Simulation summary

Calculations on Cd_{Pd} (site 1 of 3) in Sr2Pd4InAs3 [C222, No. 21] (site fraction 1/12) with r2SCAN+rVV10 (remark: doubtful: it includes the strain energy of another functional's geometry) yield an energy of substitution of 0.5 eV.
With DFT-HSE06, we obtain for Ba3Pd3Cu [C2/m, No. 12] a calculated energy gap of 0.0 eV.
Calculations on the (110) face of TaIrZn2 [F-43m, No. 216] (10.9 Å thin film) with r2SCAN+SOC yield a surface energy σ of 2.0 J m-2.
Calculations on Se_{Br} in Sr2TeBr2 [P-3m1, No. 164] (site fraction 1/12) with DFT (LDA) yield a calculated widest gap in the density of states around E_F of 2.440 eV and a calculated energy gap between occupied and unoccupied states of 0.105 eV.
Calculations on Fe_{Rh} in V6RhPt [Pm-3, No. 200] (site fraction 1/4) with DFT-HSE06 yield an energy of substitution of 2.1 eV.
With DFT-r2SCAN, we obtain for Sb substituting for Nb in Nb2AlC MAX phase [P63/mmc] (1 in 16) a cell parameter a of 3.111 Å, a lattice constant c of 14.17 Å, a ⟨d_NN⟩ (dopant site, 3-fold coordination) of 2.660 Å and a ΔV_atom/V_atom of 1.955 %.
With r2SCAN+SOC, we obtain for a neutral Mg vacancy (next to 1 Cu, 2 Ir, 5 La and 4 Mg) in Mg4La2IrCu [Amm2] (24-atom cell, from the pure elements) (remark: doubtful: it includes the strain energy of another functional's geometry) an E_f of 1.8 eV.
Calculations on Hg3Zn3Se4Te2 [Cm, No. 8] with r2SCANh yield a calculated energy gap of 0.8 eV.
With MACE-MPA-0 (machine-learned potential), we obtain for RhAl4Ge [I41/amd, No. 141] a softest optical mode frequency at q = 0 (negative if unstable) of 106.1 cm^-1.
Calculations on Pb substituting for Ge in TiRh4Zn2Ge [P4/mmm] (1 in 4) with SOGGA (remark: doubtful: it includes the strain energy of another functional's geometry) yield an energy of substitution of 2.0 eV.
With PET-MAD-S 1.6 (machine-learned potential), we obtain for Hf3C2Si [P63/mmc, No. 194] a bulk modulus B of 173 GPa.
Calculations on Ta4PdIr11 [Ama2, No. 40] (well-separated dopants) with mBEEF (remark: doubtful: it includes the strain energy of another functional's geometry) yield an E_int of the pair (< 0 for attraction) of 0.035 eV.
With MS0, we obtain for v_{Sn}^0 in SnCr2Te4 [I41/amd, No. 141] (calculated in a cell of 28 atoms) (remark: doubtful: the moment doesn't fit the electron count, so bands are partly filled on this k-mesh) a net spin magnetic moment per cell of 23.63 μ_B and a largest single-site spin moment (m_max) of 3.209 μ_B.
Calculations on the (100) face of La5GaSe4 [I4/m, No. 87] (14.4 Å thin film) with MACE-MPA-0 (machine-learned potential) yield a surface energy σ of 0.8 J m-2.
With PET-OMat-S (machine-learned potential), we obtain for AuInSb [F-43m, No. 216] a formation enthalpy of -0.1 eV atom⁻¹.
Calculations on SrCu [R-3m, No. 166] with optB88-vdW (remark: doubtful: it includes the strain energy of another functional's geometry) yield a formation enthalpy of -0.2 eV atom⁻¹.
Calculations on murdochite-type Mg6MnO8 with DFT-r2SCAN yield a formation enthalpy of -2.8 eV atom⁻¹.
With DFT-HSE06, we obtain for CaV2O5 [Pmmn, No. 59] (remark: not the ground state) a calculated widest gap in the density of states around E_F of 3.116 eV, a calculated energy gap between occupied and unoccupied states of 3.116 eV and a largest single-site spin moment (m_max) of 0.777 μ_B.
With r2SCAN+rVV10, we obtain for PtNi3 [I4/mmm, No. 139] a DOS within ~0.2 eV of E_F of 1.177 states/eV per atom, a spin polarisation near the Fermi level of -79.36 % and a largest single-site spin moment (m_max) of 0.868 μ_B.
Calculations on Al3B5N5P3 [Cm, No. 8] with HSE06+D3(BJ) yield an effective mass of electrons of 0.86 m_e.
With v2-sregTM, we obtain for the (10-10) face of Mg2Ga [P-62m, No. 189] (20.1 Å thin film) a calculated energy gap of 0.0 eV.
Calculations on Ba2SeTe [Pmmn] with BLYP (remark: doubtful: it includes the strain energy of another functional's geometry) yield a formation enthalpy of -2.0 eV atom⁻¹.
Calculations on RuCo2Ni2 [C2/m] with DFT-r2SCAN yield a DOS within ~0.2 eV of E_F of 1.016 states/eV per atom, a spin polarisation near the Fermi level of -46.75 % and a largest single-site spin moment (m_max) of 1.985 μ_B.
Calculations on H2HgNBr [Pmma, No. 51] with r2SCAN+D3(BJ) yield a hole conductivity effective mass (directional harmonic mean) of 0.754 m_e, a G_H of 9.51 GPa, a Young's modulus (Voigt–Reuss–Hill average) of 25.99 GPa, an isotropic Poisson ratio (VRH) of 0.367, an isotropic aggregate V_P of 2.749 km/s and a speed of sound (shear waves, polycrystal) of 1.261 km/s.
With DFT-PBEsol, we obtain for Si substituting for P in AgZnPO4 [I-4] (1 in 5) a net spin magnetic moment per cell of 1 μ_B and a largest single-site spin moment (m_max) of 0.125 μ_B.
Calculations on NbCrTe5 [P21/m, No. 11] with DFT-HSE06 yield a DOS within ~0.4 eV of E_F of 0.173 states/eV per atom, a spin polarisation near the Fermi level of 15.48 % and a largest single-site spin moment (m_max) of 3.270 μ_B.
With DFT-PBEsol, we obtain for Y_{Sr} in ordered Sr0.125Ca0.875 [Fm-3m, No. 225] (site fraction 1/4) a DOS within ~0.4 eV of E_F of 1.268 states/eV per atom.
Calculations on Ru_{Mo}^0 (next to 2 C and 1 N) in Mo2Ru2CN [Pm, No. 6] (calculated in a cell of 36 atoms) with HSEsol yield a DOS within ~0.4 eV of E_F of 0.420 states/eV per atom.
With DFT-PBEsol, we obtain for a neutral Cs vacancy (7-fold site) in Cs2NaVO4 [P21/m] (32-atom cell) a calculated widest gap in the density of states around E_F of 3.967 eV and a calculated energy gap between occupied and unoccupied states of 0.000 eV.
Calculations on the (110) face of Mg2Y3In [P4/mmm, No. 123] (8.0 Å thin film) with DFT-HSE06 yield a calculated energy gap of 0.0 eV.
With DFT-PBEsol, we obtain for a (100)-cut slab of GdVO4 (with a thickness of about 7 Å) a net magnetic moment μ of 1.2 μB/atom.
With DFT (LDA), we obtain for the (100) face of LaCuNiGe2 [P4/nmm, No. 129] (6.3 Å thin film) (remark: doubtful: it includes the strain energy of another functional's geometry) a surface energy σ of 1.5 J m-2.